Simulation summary

With RPBE at r2SCAN's lattice, we obtain for a defect pair of aluminum replacing silicon and carbon replacing silicon in beta-Si3N4 (Cs geometry, charge q = -1) a smallest bond length r(C–N) at the defect centre of 1.452 angstrom.